First-principles data

## Mo(110) with no preadsorbed species, band of the bend of CH bonded to two C and Mo (mixed with the bend of CH bonded to two C and two Mo; C-C stretch of CH bonded to two C and Mo; the 4th highest in wavenumber of 6 such; one mode per cell) at the reacting site after the step aniline → NHPh* + H* (aniline dissociates at a bond to H), 1.1 nm² cell
r2SCAN+rVV10 results
remark: not checked against measurements; the product may have lower forms
I_IR per cell (E ⊥ surface): 0.6 km/mol

## gas-phase dissociative ionization e⁻ + Zr(NMe2)3(SMe) → Zr(NMe2)3⁺ + SMe + 2 e⁻
ωB97M-V//ωB97X-D3(BJ) results
remark: not checked against measurements
thermochemical onset at 0 K: 9.02 eV

## palladium monosilicide (Pnma, orthorhombic), isolated 0.17 nm thick (010) slab, 1 atomic layer, 300 K, current along [100]
r2SCAN results
remark: not checked against measurements; as cut, the layer is separate chains rather than a bonded sheet; partly reconstructed from the ideal cut
ballistic conductance normalised to width: 2.00 G₀/nm
ballistic conductance per unit cross-sectional area: 0.896 ×10¹⁵ S/m²
per-area ballistic conductance ratio (G/A)/(G/A)_bulk: 1.48
bulk-normalized conductivity (CRTA, same τ as bulk): 0.588

## H loss from SiH3CH3* to form SiH2CH3* and H* on the Si-terminated (112) facet of tetragonal-phase WSi2 already carrying 14.5 Si adatoms per nm², 1.24 nm² cell
RPBE//rev-vdW-DF2 results
remark: the surface itself rearranges; the layer rearranges into a lower form than its reference; an adsorbed state may be short-lived; the search may have missed a lower arrangement of the layer
activation energy from the adsorbed reactant: 0.51 eV

## Zn2SnO4 (P4122) with 12.5% of the Sn sites occupied by Ce (1.5×10²¹ cm⁻³), periodic array of neutral dopants, at the undoped r2SCAN lattice, no spin-orbit coupling
HSE06 on r2SCAN geometries results
remark: not checked against measurements
electron–dopant scattering potential (rms matrix element × cell volume) for states 0.81 Å⁻¹ apart and 1.69 eV from the band edge: 33 eV Å³

## CH3 on the Al/Sc-terminated (111) facet of Al3Sc after preadsorption of 3.0 Cp rings per nm², 2.03 nm² cell
optB88-vdW//rev-vdW-DF2 results
remark: the same calculation in rev-vdW-DF2 missed its lab check on clean surfaces; the surface itself rearranges; may include a further rebuilding of the surface
adsorption energy ΔE_ads (exothermic negative): -2.02 eV

## NiAl (Pm-3m), K migration by the vacancy mechanism, on Al's site, paired with a vacancy of Al
optB86b-vdW on r2SCAN geometries results
remark: not checked against measurements; in the lowest pair an atom of Ni has filled the Al vacancy and left its own site empty
solute–vacancy binding energy (positive = attractive): 0.93 eV

## amorphous InGaZnO4 surface at a coverage of 6.9 OH per nm², O atom (in C2H7O3Sn; bonded to C and Sn, and to Zn of the surface; accepting an H bond from O) of the adsorbed product of the step O-Sn(OMe)3* + H2O → O-Sn(OH)(OMe)2* + MeOH (earlier: Sn(OMe)4 monomer binds at O-H and loses OMe as MeOH), coverage 0.86 per nm²
r2SCAN+rVV10 results
remark: one small patch, and a learned potential made the glass; the surface is metastable, as it has a lower form; the product may have lower forms
d_O-C: 1.43 angstrom
d_O-Sn: 2.09 angstrom
bond length between adsorbate O and surface Zn: 2.12 angstrom
H···A contact length of the accepted hydrogen bond (D = O): 2.09 angstrom
perpendicular height above the outermost heavy atom of the adsorbate-free substrate: 0.4 angstrom